In$_{3}$AsSb$_{2}$ (space group I$\bar{4}$m2); WC; mean atomic volume: 32.2 Å3/atom